Computed values

monoclinic Sr2AuP (P2_1/m, #11) was studied in r2SCAN, where its heat of formation equals -1.03 eV/atom.

Within PBE, Lu2Sc2Hf3O12 (P1) is found to have a heat of formation of -3.49 eV/atom.

Within r2SCAN, MnSb2Se4 (C2/m) is found to have a heat of formation of -0.48 eV/atom.

ZnMn3Fe2O8 (Imm2) was studied in r2SCAN+U, where its heat of formation equals -1.87 eV/atom.

Within r2SCAN, monoclinic B8Se12S3I6 (P2_1/m, #11) is found to have a heat of formation of -0.17 eV/atom.

Within r2SCANh, rhombohedral Zn3Al2S6 (R3, #146) is found to have a heat of formation of -1.14 eV/atom.

Within PBE, cubic Ca2Sn (Fm-3m, #225) is found to have a heat of formation of -0.62 eV/atom.

Within PBE, monoclinic Cs2MnI4 (P2_1/m, #11) is found to have a heat of formation of -1.13 eV/atom.

hexagonal KTe (P-62m, #189) was studied in r2SCAN+rVV10, where its heat of formation equals -0.99 eV/atom.

Within PBE, hexagonal Ti5CuAs3 (P6_3/mcm, #193) is found to have a heat of formation of -0.76 eV/atom.

Within r2SCAN, hexagonal Nb3Ni3Si2B (P-62m, #189) is found to have a heat of formation of -0.54 eV/atom.

monoclinic TiMoAs2 (P2_1/m, #11) was studied in r2SCAN, where its heat of formation equals -0.65 eV/atom.

hexagonal NpRu3B2 (P6/mmm, #191) was studied in r2SCAN, where its heat of formation equals -0.48 eV/atom.

Within r2SCAN, CsCdSbTe2S (Cmc21) is found to have a heat of formation of -0.69 eV/atom.

Rb3TaTe4 (I-43m) was studied in r2SCAN, where its heat of formation equals -0.97 eV/atom.

hexagonal Nb3Mo4N5 (P-6m2, #187) was studied in r2SCAN, where its heat of formation equals -0.82 eV/atom.

Within r2SCAN+U+rVV10, tetragonal FrRaCrF5 (I4/mmm, #139) is found to have a heat of formation of -3.27 eV/atom.

Within r2SCAN, hexagonal UCuGa (P6_3mc, #186) is found to have a heat of formation of -0.18 eV/atom.

monoclinic LiCuFe2O4 (Pm, #6) was studied in r2SCAN+U, where its heat of formation equals -1.54 eV/atom.

Within r2SCAN+rVV10, Rb2Pt3Pb4 (Fmmm) (no spin) is found to have a heat of formation of -0.23 eV/atom.

Within r2SCAN, monoclinic Sc3NiSi3 (C2/m, #12) is found to have a heat of formation of -0.89 eV/atom.

OsB (P-6m2) (no spin) was studied in r2SCAN, where its heat of formation equals -0.26 eV/atom.

BiPt3Se5 (R3) was studied in r2SCAN, where its heat of formation equals -0.40 eV/atom.

Within r2SCAN, tetragonal LiYO2 (I41/amd) is found to have a heat of formation of -3.15 eV/atom.

orthorhombic K2Ag2GeS4 (I222, #23) was studied in HSE06, where its heat of formation equals -0.71 eV/atom.

Within r2SCAN+rVV10, orthorhombic RhSbSe3 (Pnma, #62) is found to have a heat of formation of -0.44 eV/atom.

Ba2AlTaO6 (Fm-3m) was studied in r2SCAN, where its heat of formation equals -3.30 eV/atom.

Within r2SCAN, K2SnTe5 (I4/mcm) is found to have a heat of formation of -0.55 eV/atom.

C1b MnPtSn was studied in PBE, where its heat of formation equals -0.30 eV/atom.

Within r2SCAN+U, monoclinic MgV3O4 (C2/m, #12) is found to have a heat of formation of -2.35 eV/atom.

Within r2SCAN+rVV10, rhombohedral ThGeOTe2 (R-3m, #166) is found to have a heat of formation of -1.61 eV/atom.

monoclinic Ta5WTe4 (C2/m, #12) (nonmagnetic calculation) was studied in r2SCAN+rVV10, where its heat of formation equals -0.26 eV/atom.